DFT results

| Compound | Symmetry | Case | Method | Remark | Result |
|---|---|---|---|---|---|
| Fr₂WOCl₅ | #107 | +2% biaxial strain in the (001) plane | HSE12 | doubtful: the average over energy may be far from the value at the Fermi level itself, and can even change the other way | electronic DOS in a window of about ±0.2 eV centered on the Fermi energy 0.517 states/eV per atom |
| VW₃CN₃ | #187 | - | PET-OMAD-S (machine-learned potential) | - | K0 357 GPa |